Simulation summary

Calculations on Sc2GeTe4 (space group C2/m) with DFT-r2SCAN yield a shear modulus of 27 GPa and a Young's modulus of 65 GPa. Calculations on HfTi3N (space group No. 12) with DFT-r2SCAN yield a shear modulus of 78 GPa and a Young's modulus of 197 GPa. Calculations on HfMnNi6 (space group Fm-3m) with DFT-r2SCAN yield a shear modulus of 91 GPa and a Young's modulus of 234 GPa. Calculations on LiTaTeO6 (space group No. 146) with r²SCAN+rVV10 yield a shear modulus of 110 GPa and a Young's modulus of 256 GPa.